Computed values

With PBE+D3(BJ), we obtain for the (001) surface plane of quicklime (CaO) (7.2 Å thin film) an ionisation energy of 3.6 eV.
With PBEsol, we obtain for the (001) surface plane of CrB-type PbBa (14.4 Å thin film) a work function Φ of 3.0 eV.
Calculations on the (11-20) surface plane of ScLiS2 [P-6m2, hexagonal] (4.3 Å thin film) with PBE (remark: doubtful: it includes the strain energy of another functional's geometry) yield a surface formation energy of 0.3 J/m^2.
With PBEsol, we obtain for a V_Y^{0} center in W4TaY [F-43m, cubic] (24 atoms/cell) an electronic DOS in a window of about ±0.4 eV centered on the Fermi energy of 0.684 states/eV per atom.
Calculations on a two-dimensional crystal of InSbSe3 [C2/m, monoclinic] (number of layers: 1) with r²SCAN+D3(BJ) yield a cleaving energy of 0.3 J/m^2.
With LDA, we obtain for a Sb_Se center in wurtzite zinc(II) selenide ((0001)-oriented, in-plane biaxial strain of +2%, 1 of 18 sites doped) (remark: doubtful) a net μ_spin per cell of 0.228 Bohr magnetons and a maximum local spin moment of 0.083 Bohr magnetons.
Calculations on the (100) surface plane of PtBaSi3 [I4mm, tetragonal] (6.6 Å thin film) with WC yield a work function Φ of 3.4 eV.
With HSE03, we obtain for a two-dimensional crystal of BiSbSTe2 [R3m, rhombohedral] (number of layers: 1) a computed direct gap Eg,dir of 1.610 eV.